Task: estimate the DFT-r2SCAN result for orthorhombic AuCuSn8 (space group C222) (sheared by +3% between the [100] and [001] axes).
Answer: energy relative to the unstrained cell 2.073 meV/atom and shear stress 0.890 GPa

Q: What does rigid-ion Morse (force field) give for monoclinic BaSrTi2O6 (space group Cm) (-1.5% biaxial strain parallel to (001)) (remark: doubtful)?
A: The energy relative to the unstrained cell is 4.255 meV/atom and the mean in-plane stress, positive in tension is -3.783 GPa.

Q: What does PET-OMat-S (machine-learned potential) give for tetragonal Fe5Co4Pd (space group P4/mmm) (-0.5% biaxial strain parallel to (001))?
A: The energy relative to the unstrained cell is 0.295 meV/atom and the mean in-plane stress, positive in tension is -0.793 GPa.

Task: estimate the PET-OMat-S (machine-learned potential) result for PtNi3GeSi3 (space group Pm) (-1.2% biaxial strain in the (010) plane).
Answer: energy relative to the unstrained cell 1.454 meV/atom and mean in-plane stress, positive in tension -1.416 GPa

Q: What does DFT-PBEsol give for cubic WMoO6 (space group Fm-3m) (-2.4% biaxial strain parallel to (001))?
A: The energy relative to the unstrained cell is 32.28 meV/atom and the mean in-plane stress, positive in tension is -17.49 GPa.

Q: What does PET-OMat-S+D3(BJ) (machine-learned potential) give for hexagonal delafossite ScCuO2 (-2.4% biaxial strain parallel to (10-10))?
A: The energy relative to the unstrained cell is 15.62 meV/atom and the mean in-plane stress, positive in tension is -8.515 GPa.

Q: What does DFT-PBEsol give for hexagonal LuFe6Ge3Si3 (space group P-6m2) (+2.4% strain along [0001], no Poisson relaxation) (remark: doubtful)?
A: The energy relative to the unstrained cell is 7.113 meV/atom.

Q: What does MACE-MPA-0 (machine-learned potential) give for WC-type NbN (-0.8% biaxial strain parallel to (0001))?
A: The energy relative to the unstrained cell is 3.411 meV/atom and the mean in-plane stress, positive in tension is -6.342 GPa.

Q: What does Tersoff (force field) give for orthorhombic tridymite (SiO2) (space group C2221) (+3% uniaxial deformation along [010])?
A: The energy relative to the unstrained cell is 4.105 meV/atom and the uniaxial stress, positive in tension is 2.889 GPa.

Task: estimate the PBE+D3(BJ) result for hexagonal WMoS4 (space group P-6m2) (-1.2% uniaxial deformation along [11-20]).
Answer: energy relative to the unstrained cell 1.949 meV/atom and uniaxial stress, positive in tension -2.897 GPa

Q: What does DFT-r2SCAN give for rhombohedral CdZnSn2O6 (space group R3) (-1% uniaxial deformation along [11-20])?
A: The energy relative to the unstrained cell is 0.743 meV/atom and the uniaxial stress, positive in tension is -1.842 GPa.

Q: What does PBE+D3(BJ) give for trigonal InGa3Se4 (space group P3m1) (+0.75% uniaxial deformation along [11-20])?
A: The energy relative to the unstrained cell is 0.299 meV/atom and the uniaxial stress, positive in tension is 0.551 GPa.

Q: What does DFT-PBEsol give for orthorhombic Ba2SnTiO6 (space group Amm2) (+3% uniaxial deformation along [010])?
A: The energy relative to the unstrained cell is 7.583 meV/atom and the uniaxial stress, positive in tension is 6.043 GPa.

Task: estimate the PET-OMAD-S (machine-learned potential) result for rhombohedral Hf4ZrC5 (space group R-3m) (-2.25% biaxial strain parallel to (0001)).
Answer: energy relative to the unstrained cell 18.05 meV/atom and mean in-plane stress, positive in tension -11.11 GPa

Q: What does PET-OMat-S (machine-learned potential) give for cubic ScN (sheared by +2.25% between the [110] and [001] axes)?
A: The energy relative to the unstrained cell is 2.939 meV/atom and the shear stress is 3.644 GPa.

Q: What does DFT-PBEsol give for BaCd2CSe (space group P3m1) (+2% biaxial strain in the (0001) plane)?
A: The energy relative to the unstrained cell is 5.433 meV/atom and the mean in-plane stress, positive in tension is 1.875 GPa.